Simulation summary

At the r2SCAN+rVV10 level, RbRuBrF5 (space group P21/m) shows an energy above competing phases of 28 meV/atom. At the r2SCAN+rVV10 level, trigonal Tl2MgS2 (space group P-3m1) shows an energy above competing phases of 31 meV/atom. According to r2SCAN+rVV10, rhombohedral CsTcCl6 (space group R-3) has an energy above competing phases of 37 meV/atom and a states at Fermi level of 0.42 per eV per atom. At the DFT (r2SCAN) level, orthorhombic Zr3Rh4Ge4 (space group Immm) shows an energy above competing phases of 25 meV/atom and a states at Fermi level of 0.52 per eV per atom. At the DFT (r2SCAN) level, monoclinic K3LiSiO4 (space group C2) shows an energy above competing phases of 23 meV/atom. According to r2SCAN+rVV10, RbCa(OH)3 (space group P1) has an energy above competing phases of 27 meV/atom. At the DFT (r2SCAN) level, perovskite CaNiH3 shows an energy above competing phases of -22 meV/atom and a states at Fermi level of 0.16 per eV per atom. At the DFT (r2SCAN) level, monoclinic NiCo2Mn3O8 (space group C2/m) shows an energy above competing phases of -3 meV/atom. According to DFT (PBE), rhombohedral Rb2Na2CdBi2 (space group R-3m) has an energy above competing phases of 59 meV/atom and a states at Fermi level of 0.017 per eV per atom. According to DFT (r2SCAN), orthorhombic YPt2Ga (space group Cmcm) has an energy above competing phases of 23 meV/atom and a states at Fermi level of 0.43 per eV per atom. According to r2SCAN+rVV10, trigonal SrSO4·H2O (space group P32) has an energy above competing phases of 13 meV/atom. At the DFT (r2SCAN) level, Ir2Be2Si (space group I4/mmm) shows an energy above competing phases of 125 meV/atom and a states at Fermi level of 0.17 per eV per atom. At the r2SCAN+rVV10 level, tetragonal AgInGeS4 (space group I-4) shows an energy above competing phases of 9 meV/atom. According to DFT (r2SCAN), rhombohedral FeVF6 (space group R-3) has an energy above competing phases of -5 meV/atom. According to DFT (r2SCAN), Sr3Mn2As2Te2 (space group R-3m) has an energy above competing phases of 40 meV/atom. At the r2SCAN+U level, triclinic Li3V7O10 (space group P1) shows an energy above competing phases of 4 meV/atom. At the r2SCAN+rVV10 level, CsMnWCl7 (space group P42/mmc) shows an energy above competing phases of 38 meV/atom. At the r2SCAN+rVV10 level, monoclinic NaNb(AsO4)2 (space group C2/m) shows an energy above competing phases of 52 meV/atom. According to r2SCAN+rVV10, Bi2VO5 (space group I4mm) has an energy above competing phases of 81 meV/atom. According to DFT (r2SCAN), hexagonal HfV6Sn2Ge4 (space group P6/mmm) has an energy above competing phases of 43 meV/atom and a states at Fermi level of 0.47 per eV per atom. At the r2SCAN+rVV10 level, monoclinic YC7I2 (space group C2/m) shows an energy above competing phases of 51 meV/atom. According to DFT (PBE), orthorhombic CeBC3 (space group Pbam) has an energy above competing phases of 18 meV/atom, a cohesive energy of 7.10 eV/atom and a states at Fermi level of 0.90 per eV per atom. According to r2SCAN+rVV10, Cd2Mn5Fe2S10 (space group C2) has an energy above competing phases of 40 meV/atom. According to r2SCAN+rVV10, Cs2C7N10 (space group P1) has an energy above competing phases of 39 meV/atom.